Computed values

## low-density a-InGaZnO4 model with ρ = 5.53 g·cm⁻³, In atom (neighbours O at 2.08, 2.09, 2.12, 2.16 and 2.18 Å; nearest metal Zn at 2.94 Å; 5.31 Å from the defect) at an O vacancy (charge +1; the missing O was bonded to 3 In and 1 Zn; nearest metals In at 1.9 Å, Zn at 2.2 Å, In at 2.5 Å, In at 2.8 Å and In at 2.9 Å)
HSE06 on r2SCAN geometries results
remark: a learned potential made the glass; this form is never the stable one in HSE06
s contribution to the local spin moment in the PAW sphere: 0.005 electrons
on-site p spin magnetisation within the PAW radius: 0.003 electrons
local d spin magnetization in the PAW sphere: 0.001 electrons

## rutile tin dioxide, Pd_Sn defect, charge 0, atom: O with 1 Pd at 2.02 Å and 2 Sn at 2.07 Å, 2.0 Å from the defect
HSE06 ΔSCF on r2SCAN geometries results
remark: such values missed their lab check
O 1s core-level binding energy shift from the defect-free crystal: -0.09 eV

## MoO2Cl2 + SiH3 → MoO2Cl + SiH3Cl reaction with all species adsorbed on Si-terminated Mo3Si(110)
optB88-vdW//rev-vdW-DF2 results
remark: the same calculation in rev-vdW-DF2 missed its lab check
activation barrier from reactants adsorbed at infinite separation: 0.83 eV

## Cu (space group Fm-3m), cleavage through a sheet of interstitial H in the (111) plane, 18.09 H per nm² or 1 per primitive cell of the plane, neutral cell, cut between atomic planes 2.06 Å apart
RPBE on rescaled r2SCAN geometries results
relaxed ΔW_sep per H atom (bulk-to-surface E_seg, negative if embrittling): -0.55 eV
relative change in relaxed cleavage energy compared with the pristine crystal: -67.5 %

## wurtzite AlN with Sc on 50% of the cation sites, (0001) film at +1% biaxial strain, one quasi-random Al24Sc24N48 cell
r2SCAN+rVV10 results
remark: this method missed its lab check
thickness-extensional coupling factor squared, k_t²: 47.1 %

## gas-phase reaction ZnCl2(PH3) → ZnCl2 + PH3
a collision-limit estimate on ωB97M-V//PBE0-D3(BJ) results
remark: not checked against measurements
log10(k∞,max/s⁻¹) at 200 °C: 11.4
log10(k∞,max/s⁻¹) at 300 °C: 12.1
log10(k∞,max/s⁻¹) at 400 °C: 12.6

## amorphous SiO2 with 4.1×10¹⁴ OH/cm², bis(cyclopentadienyl)dimethylhafnium adsorbed on a full inhibitor layer of acetic acid (bound by AcOH + OH* → C2H3O2* + H2O; 3.4 per nm²), less one molecule per cell,, 1.45 nm² surface unit cell
HSE06-D3(BJ)//r2SCAN+rVV10 results
remark: not checked against measurements; one patch of a glass that a learned potential made; the slab has a lower form
energy of molecular adsorption, with negative values meaning bound: -0.85 eV

## gaseous MoOBr, name: bromooxomolybdenum
r2SCAN-D4//ωB97X-D3(BJ) results
remark: not checked against measurements
first vertical ionization energy: 8.42 eV
ionization energy (adiabatic): 8.24 eV
E(neutral) − E(anion) with both at the neutral equilibrium geometry: 1.24 eV